monoclinic Li₂(SH)(SeH) (Pm) / r2SCAN shifted to the HSE06 gap / refractive index n_b at 589 nm: 1.81 / n_c(589 nm): 1.83 / index of refraction for 589 nm light polarized perpendicular to the bc-plane: 1.88
monoclinic C₁₇H₁₃CuN₃O₆ (C2) / r2SCAN+rVV10 / single-crystal elastic constant C46: 2.1 GPa